Calculated properties

vdW-DF3-opt1 predicts that WCu3Al4 in Cmmm, #65 has a near-Fermi-level density of states (DOS, window half-width ≈ 0.2 eV) of 0.326 states/eV per atom.
DFT (r2SCAN) predicts that TaPd2Pt in P4/mmm, #123 has a near-Fermi-level density of states (DOS, window half-width ≈ 0.2 eV) of 1.357 states/eV per atom and a mean magnitude of the group velocity on the Fermi surface of 2.301 10⁵ m/s.
vdW-DF-cx predicts that antiperovskite Co3InN (fixed Co3PdN cell) has a near-Fermi-level density of states (DOS, window half-width ≈ 0.2 eV) of 0.726 states/eV per atom, an electron spin polarization in an energy window around EF of -30.46 % and a maximum local spin moment of 0.792 Bohr magnetons.
rMS-RPBEl predicts that B2 NiMn (uniaxial strain ε = +4.5% along [001]) has a near-Fermi-level density of states (DOS, window half-width ≈ 0.2 eV) of 0.416 states/eV per atom, a mean magnitude of the group velocity on the Fermi surface of 5.066 10⁵ m/s, an electron spin polarization in an energy window around EF of -18.98 %, a maximum local spin moment of 3.742 Bohr magnetons, a strain energy Es of -2.745 meV per atom and an axial stress under uniaxial loading (tensile positive) of 1.272 GPa.
r2SCAN+SOC predicts that V2AuC in R-3m, #166 has a near-Fermi-level density of states (DOS, window half-width ≈ 0.2 eV) of 0.584 states/eV per atom and a mean magnitude of the group velocity on the Fermi surface of 3.471 10⁵ m/s.
DFT (r2SCAN) gives La3Zn2Si in Cmmm (on the lattice of La3Zn2Ga) a near-Fermi-level density of states (DOS, window half-width ≈ 0.2 eV) of 0.763 states/eV per atom, a direction-averaged Drude plasma frequency of 2.575 eV and a direction-averaged ρλ of 24.73 10⁻¹⁶ Ω m².
PBEsol+SOC predicts that TiIrGe in F-43m has a near-Fermi-level density of states (DOS, window half-width ≈ 0.2 eV) of 1.425 states/eV per atom and a mean magnitude of the group velocity on the Fermi surface of 2.113 10⁵ m/s.
HISS+SOC predicts that PtRh2 in P-3m1, #164 (fixed PtPd2 cell) has a near-Fermi-level density of states (DOS, window half-width ≈ 0.2 eV) of 0.989 states/eV per atom and a mean magnitude of the group velocity on the Fermi surface of 4.836 10⁵ m/s.